Q: What does r²SCAN ΔSCF on r²SCAN+rVV10 geometries give for a surface F atom (bonded to Al; level with the surface's top heavy atom; one of 10 alike) of fluorinated α-Al2O3(1-102), with 8.2 terminal F and 8.2 bridging F per nm² (remark: its lab check passed, but had no case like this; the surface is metastable, as it has a lower form)?
A: The F 1s BE (vs. E_vac, one-point calibration to experiment) is 692.83 eV.